a-InGaZnO$_{4}$ (low density, 4.75 g/cc), O atom (bonded to 1 In and 2 Ga; 2.72 Å from the defect) at an O vacancy holding one H (charge -1; as H on metal; the missing O was bonded to 2 Ga and 1 Zn; nearest metals Zn at 1.7 Å, Ga at 1.7 Å, Ga at 2.9 Å, Ga at 3.5 Å and In at 3.8 Å) by LAK on r2SCAN geometries (remark: such values missed their lab check; a learned potential made the glass; metals trap two of the electrons, and in HSE06 such forms are almost never as stable as charge +1) => ¹⁷O QCC (C_Q) 4.60 MHz